Simulation summary

Crystal & Case & Method & Remark & Result \\
\hline
H$_2$O uptake by the [WO$_2$(C$_4$H$_4$O$_6$)(OH)]⁻ anion in aqueous solution yielding the [WO$_2$(C$_4$H$_3$O$_6$)(OH)(H$_2$O)]²⁻ dianion and H⁺ & ligand, in any protonation state: L-tartrate & DLPNO-CCSD(T)/CBS//B3LYP-D4 plus ωB97M-V/SMD solvation with no outer waters and a literature proton hydration energy & the same calculation in ωB97M-V/SMD missed its lab check; the method's mean absolute error on like measurements is 4.4 log units & acid dissociation exponent at 25 °C 4.8 \\
CH adlayer on the Si-terminated MoSi$_2$(112) surface (tetragonal phase) & surface cell area 1.24 nm² & rev-vdW-DF2 & the surface itself rearranges; at best metastable in rev-vdW-DF2 & work function Φ at 11.3 nm⁻² 3.74 eV; mean net charge per adsorbate from Bader analysis, coverage 11.3 per nm² -1.79 e \\
the C11b MoSi2(110) / about 10 Å of melt-quenched TiN / C11b MoSi2(110) junction & mean of 3 small samples, listed from the bottom up, close-packed rows parallel & r2SCAN + Landauer transport & this method missed its lab check on sharp joins of pure metals; a learned potential made the glass; sensitive to the cell, as the crystal has few channels & area-normalized resistance 20.4 fΩ m² \\
reaction Cu(Cp)* → Cu(cyclo[CCHCHCHCH])* + H* on Al-terminated θ-CuAl2(001) & - & r2SCAN+rVV10//rev-vdW-DF2 & the same calculation in rev-vdW-DF2 missed its lab check & energy barrier for the surface reaction from the adsorbed initial state 1.40 eV \\
atomic Cl adsorbed on H-covered Ru(0001) (1 ML H in fcc sites) & areal density of adsorbates: 0.99 nm⁻² & RPBE & - & shortest bond from adsorbate Cl to surface Ru 2.56 Å \\
single gas-phase pair of neutral Y and Mo atoms & energetically lowest electronic state obtained & scalar-relativistic r2SCAN & - & E(HOMO) at a distance of 0.7 Å -4.02 eV; E(HOMO) at a distance of 0.8 Å -4.40 eV; E(HOMO) at a distance of 0.9 Å -5.01 eV; E(HOMO) at a distance of 1 Å -5.62 eV; E(HOMO) at a distance of 1.1 Å -4.93 eV; E(HOMO) at a distance of 1.2 Å -4.64 eV \\
gas-phase ion-pair formation e⁻ + SiMe3(iBu) → SiMe2(iBu)⁺ + CH3⁻ + e⁻ & - & B2GP-PLYP-D3(BJ)//ωB97X-D3(BJ) & not checked against measurements & reaction threshold energy from thermochemistry at 0 K 9.79 eV \\
aqueous Si(CH3)2-O in the ring Si(CH3)2O(SiH2O)2 & starting structure, before any attack on the bond at the dash & ωB97M-V/SMD//B3LYP-D4 & - & Wiberg bond index (WBI) for the Si-O bond to the departing group 0.70; intrinsic atomic orbital (IAO) charge on the Si center 1.73 e; leaving O atom charge (IAO) -1.01 e; highest occupied molecular orbital (HOMO) energy -10.246 eV; E(LUMO) (may correspond to a diffuse state) 0.933 eV \\